DFT results

| Crystal | Case | Theory | Remark | Result |
|---|---|---|---|---|
| Cl2(ads) on freestanding ML-WSe2 | molecular adsorption, coverage 0.66 nm⁻² | HSE06-D3//r²SCAN+rVV10 | not checked against measurements | adsorption energy (negative if bound) -0.34 eV |
| O3 adsorbed on bare tetragonal SrTiO3(001) with SrO termination | molecular adsorption, coverage 0.83 nm⁻² | RPBE-D3//r²SCAN+rVV10 | the real surface's reconstruction is left out; at best metastable, as a reacted form is lower in r2SCAN+rVV10 | adsorption energy (negative if bound) -1.20 eV |
| SiH3Cl adsorbed on the Si-terminated (112) surface of tetragonal WSi2 precovered with Si at 14.5 nm⁻² | slab area 1.24 × 10⁻¹⁴ cm² per cell | r²SCAN+rVV10//rev-vdW-DF2 | the same calculation in rev-vdW-DF2 missed its lab check on clean surfaces; the surface itself rearranges; the layer rearranges into a lower form than its reference; an adsorbed state may be short-lived; the search may have missed a lower arrangement of the layer | adsorption energy (negative if bound) -0.60 eV; change in adsorption energy from the clean surface (positive if weaker) -0.25 eV |
| Mo(CO)6 adsorbed on 4H-SiC(0001), with one H on each top Si atom | coverage 1.02 per nm², intact | RPBE-D3//r²SCAN+rVV10 | not checked against measurements | adsorption energy (negative if bound) -0.34 eV |
| O2 on the α-cristobalite SiO2(101) facet with 4.9 Si–H bonds per nm² | molecular adsorption, coverage 0.61 nm⁻² | ωB97M-V//r²SCAN+rVV10 | not checked against measurements; at best metastable, as a reacted form is lower in r2SCAN+rVV10 | adsorption energy (negative if bound) -0.13 eV |
| SiH3(NMe2) adsorbed on fluorinated MgO(111), with 13.1 bridging F per nm² | molecular adsorption, coverage 1.09 nm⁻² | ωB97M-V//r²SCAN+rVV10 | not checked against measurements | adsorption energy (negative if bound) -0.41 eV |
| GaEt3 adsorbed on Si(111), with one Cl on each top Si atom | molecular adsorption, coverage 0.87 nm⁻² | ωB97M-V//r²SCAN+rVV10 | not checked against measurements | adsorption energy (negative if bound) -0.60 eV |
| SiH3CH3 adsorbed on Ru/Si-terminated CsCl-type RuSi(110) precovered with 2.1 tmm per nm² | 0.97 nm² cell, tmm: trimethylenemethane | optB88-vdW//rev-vdW-DF2 | the same calculation in rev-vdW-DF2 missed its lab check on clean surfaces; it may split as it lands | adsorption energy (negative if bound) -1.37 eV; change in adsorption energy from the clean surface (positive if weaker) 0.09 eV |
| CH3 adsorbed on Ir(211) precovered with 9.1 CO per nm² | 1.09 nm² cell | RPBE//rev-vdW-DF2 | the same calculation in rev-vdW-DF2 missed its lab check on clean surfaces | adsorption energy (negative if bound) -0.90 eV; change in adsorption energy from the clean surface (positive if weaker) 1.28 eV |
| BH3 adsorbed on Mo(110) precovered with 2.3 (Cp) per nm² | 1.75 nm² cell | r²SCAN+rVV10//rev-vdW-DF2 | the same calculation in rev-vdW-DF2 missed its lab check on clean surfaces | adsorption energy (negative if bound) -3.39 eV |
| Co(CH3COCHCOCH3)2 on the Al/Co-terminated (110) facet of CoAl | acac: acetylacetonate | RPBE//rev-vdW-DF2 | the same calculation in rev-vdW-DF2 missed its lab check; the program warned about an electronic state | adsorption energy (negative if bound) 0.22 eV |
| acetylacetone (enol) adsorbed on InP(100)-(2×2), ending in P dimers with one H each | molecular adsorption, coverage 0.72 nm⁻² | RPBE-D3//r²SCAN+rVV10 | not checked against measurements | adsorption energy (negative if bound) -0.74 eV |